formula & space group & theory & G [GPa] & Young's modulus [GPa] \\
\hline
NaLiMgTe2 & P3m1 & r2SCAN+rVV10 & 15 & 37.9 \\
As1 Mg1 Na3 & P4/nmm & DFT (r2SCAN) & 10 & 25 \\
Al1 B2 Gd1 O6 & Ibam & DFT (r2SCAN) & 50 & 133 \\
As1 Fe3 & Cmcm & DFT (r2SCAN) & 48 & 127 \\